Calculated properties

zinc indium gallium oxide (ZnInGaO₄) (space group #160), Mn substitutional on Zn (Mn_{Zn}), ordered cell, q = +3, 2 unpaired spins, no phonon-electron scattering, n_def = 1e20 cm⁻³, isotropic average by HSE06 (partly with r2SCAN force constants) + T-matrix and Boltzmann transport (remark: the same calculation in r2SCAN missed its lab check on dopants that give free carriers; the defect's scattering is probably a little low; leaves out scattering by the defect's spin or reorientation; the real, disordered material conducts heat much less well) => k_L (T = 300 K, boundary scattering length 20 nm) 4.40 W/m·K, k_L (T = 300 K, boundary scattering length 100 nm) 6.76 W/m·K, k_L (T = 300 K, boundary scattering length 1000 nm) 10.6 W/m·K
amorphous Ga-Zn-O with Ga:Zn = 1:1, O atom (bonded to 2 Ga and 1 Zn; 3.32 Å from the defect) at an O vacancy (charge +2; the missing O was bonded to 2 Ga and 1 Zn; nearest metals Zn at 2.5 Å, Ga at 2.9 Å, Ga at 2.9 Å, Zn at 2.9 Å and Ga at 3.1 Å) by DFT (r2SCAN) (remark: not checked against measurements; a learned potential made the glass; includes a lasting rearrangement of the glass; without the cell's charged background, about 0.2 eV higher per unit of positive charge; with the core hole its sign may differ) => initial-state contribution to the O 1s binding energy shift from the average over O atoms in the defect-free film 0.35 eV, initial-state oxygen 1s core-electron binding energy minus that of the same atom without the defect 0.14 eV
θ-Al2O3 (space group C2/m), Hf on Al's site, on the Al site with 6 O neighbours at a mean 1.93 Å, net spin 1 μB at charge 0 and 0 μB at charge -1 by HISS => generalized coordinate change ΔQ, charge states 0/-1 3.06 amu^½ Å, peak atomic displacement for the 0/-1 charge-state pair 0.31 angstrom
an antiparallel bilayer of GaSe-type GaTe sliding from AbbA BaaB to AbbA CbbC stacking, sites lettered from the bottom, anions in capitals by DFT (LDA) (remark: not checked against measurements) => lattice constant (fixed at the monolayer value) 4.012 angstrom, sliding barrier out of AbbA CbbC stacking 23.80 meV per unit cell, sliding barrier per area (out of AbbA CbbC stacking) 1.707 meV/Å², ΔE_slide out of AbbA BaaB stacking 20.55 meV per unit cell, peak interlayer shear stress (out of AbbA CbbC stacking) 393 MPa
BN in the cubic F-43m structure with 3.12% of the N atoms replaced by Se (2.7×10²¹ cm⁻³), periodic dopants in charge state q = 0, undoped lattice parameters from r2SCAN, w/o SOC by HSE06 on r2SCAN geometries (remark: not checked against measurements; the Fermi level is uncertain) => E_F − E_C 0.686 eV
AlH(CH₃)₂* → AlH(CH₃)* + CH₃* on the (110) face of NiAl, Al/Ni-terminated, with 3.7 Cp nm⁻² preadsorbed, surface cell area 1.64 nm² by harmonic transition-state theory on rev-vdW-DF2 (remark: this method missed its lab check on clean surfaces' barriers; the barrier may be far too high, as the path may not begin at the reactant's lowest pose) => log10(k_rev/s⁻¹) at 300 °C, per site at unit coverages 9.1
OC(O)CFO* → CFO* + CO₂* on Ir(100) by harmonic transition-state theory on rev-vdW-DF2 (remark: this method missed its lab check on barriers) => base-10 logarithm of the forward reaction rate constant in s⁻¹ at 200 °C 5.7, base-10 logarithm of the forward reaction rate constant in s⁻¹ at 300 °C 6.8, base-10 logarithm of the forward reaction rate constant in s⁻¹ at 400 °C 7.6, log10(k_rev/s⁻¹) at 300 °C, per site at unit coverages 0.0
Pca2_1 ZrO₂ (011) slab in vacuum (8 cation layers), polar axis ∥ c, biaxial strain ε = -1.5%, uncapped by r2SCAN+rVV10 (remark: this method missed its lab check; it may have no barrier to the lower form; only metastable) => interlayer relaxation between cation layers 1 and 2 relative to the bulk (numbered from the positive polar surface) -1.8 %, interlayer relaxation between cation layers 2 and 3 relative to the bulk (numbered from the positive polar surface) -1.5 %, interlayer relaxation between cation layers 3 and 4 relative to the bulk (numbered from the positive polar surface) -0.5 %, interlayer relaxation between cation layers 4 and 5 relative to the bulk (numbered from the positive polar surface) 4.2 %, interlayer relaxation between cation layers 5 and 6 relative to the bulk (numbered from the positive polar surface) -4.4 %, interlayer relaxation between cation layers 6 and 7 relative to the bulk (numbered from the positive polar surface) 9.7 %
thermal ALD of MoSi2 on Si-terminated hexagonal MoSi2(10-11) from Mo(N(CH3)2)4, then Si3H8, doses: 10 Pa for 2 s then 100 Pa for 10 s, with 5 s purges by a mean-field microkinetic model on rev-vdW-DF2 (worse than guessing on published processes) (remark: this model missed its lab check; growth from the precursor alone may be false; the model has no sink for the precursor's carbon, so any that stays limits growth; saturation is unsure, as dense layers rebuild the surface; unlimited, CVD-like growth from an endless supply of gas, off the film's composition, with solid Mo2C favoured) => net Mo deposition per ALD cycle at 200 °C 2900 atoms/nm², net Si deposition per ALD cycle at 200 °C 2600 atoms/nm², net Mo deposition per ALD cycle at 300 °C 110000 atoms/nm², net Si deposition per ALD cycle at 300 °C 65000 atoms/nm²
free-standing (110) slab of nonpolar orthorhombic (Pbcn) Hf₀.₅Zr₀.₅O₂ with 4 cation layers, indexed with a = 5.0 Å, b = 5.7 Å, c = 5.2 Å, alternating Hf/Zr layers, coverage of 2 H₂O per 39 Å² surface cell on each side by r2SCAN+rVV10 (remark: not checked against measurements; sensitive to the arrangement of H) => vacuum-level difference ΔE_vac between the two sides (absolute value) 0.00 eV, IE shift vs. bare film (from bulk E_v, avg. of both faces) 0.49 eV
amorphous mixed oxide of indium, gallium and zinc in the atomic proportions 2:1:1, O atom (neighbours Ga at 1.83 Å (which has 4 O), Zn at 2.05 Å (4 O), In at 2.10 Å (6 O), Ga at 2.25 Å (5 O)), quenched structure 6, no defects, broadening of 1 eV, energy axis shifted so the ZnO peak matches experiment by r2SCAN with half a core hole (remark: not checked against measurements; a learned potential made the glass) => O K-edge absorption intensity at the top of peak 1 of 2 (as a cross section) 1.08 Mb, σ_abs at O K-edge peak 2 of 2 1.25 Mb
an adlayer of CO on Al-terminated Ni2Al3(10-11), 1.21 nm² cell by RPBE//rev-vdW-DF2 (remark: not checked against measurements; lies above a mixture of thinner and denser layers in rev-vdW-DF2) => ΔE_ads per adsorbate (mean, 8.3 nm^-2, negative = exothermic) -0.48 eV
beta-Ga₂O₃, H–Ti defect pair (Hᵢ–Ti_{Ga}), charge +1, spin 1/2, on the Ga site with 6 O at a mean 2.00 Å, about C1 symmetry, nucleus: Ga with 4 O at 1.83 to 1.86 Å, 3.33 Å from the atom with the most spin by PBEsol on HSE06 geometries => site spin magnetisation (Voronoi-cell integration) 0.002 electrons
GaAlAs2 (P-4m2) with Mg on 12.5% of the Ga sites (1.4×10²¹ cm⁻³), ordered alloy, periodic array of neutral dopants, at the undoped r2SCAN lattice, no spin-orbit coupling by DFT (r2SCAN) (remark: the same calculation in HSE06 missed its lab check) => shift of the absorption edge to higher energy 0.522 eV, hole optical effective mass 0.561 mₑ, bare plasma energy 1.83 eV
the aqueous cleavage of the Si-Si bond of Si(OH)3-SiH2PH2 (a cluster model of phosphorus-doped silicon) by HF2⁻, 3 further explicit waters, etchant at 1 mol/L, associative path by ωB97M-V/C-PCM//B3LYP-D4 (remark: this method missed its lab check) => relative Gibbs energy of the pre-reactive complex (25 °C, separated reactants as zero) 5.1 kJ mol⁻¹, ΔG_TS1 referenced to the separate reactants (Si–F bond making and H transfer, T = 25 °C) 45.4 kJ mol⁻¹, ΔG of the first intermediate (adduct) vs. separated reactants at 25 °C 30.5 kJ mol⁻¹, ΔG‡ of TS2 (Si–Si scission, 25 °C) measured from the separated reactants 51.4 kJ mol⁻¹, second-intermediate free energy referenced to the free reactants (bond broken, entering group bonded to the centre, 25 °C) 25.5 kJ mol⁻¹, relative free energy of the product complex (PC) at 25 °C, with the sum of the isolated reactants set to zero -113.4 kJ mol⁻¹
dimerized Ge(100) (2×1) fully covered by OH/H pairs, one per dimer, with the OH groups in line along one side of the row, surface Ge atom (bonded to 3 Ge, and to Cl of the adsorbate; 1.7 Å below the adsorbate-free surface's top heavy atom) beside reacted HCl (split into Cl (on Ge) and H2O (with OH from the slab, with no bond to the surface)), θ = 0.78 nm⁻² by PBEsol ΔSCF on r2SCAN+rVV10 geometries (remark: a 3p hole stands in for the 3d one; other products may be lower) => Ge 3d5/2 binding energy (referenced to the vacuum level of the adsorbate-free surface, calibrated to one measured line) 34.46 eV, Ge 3d5/2 CLS relative to the substrate component 0.59 eV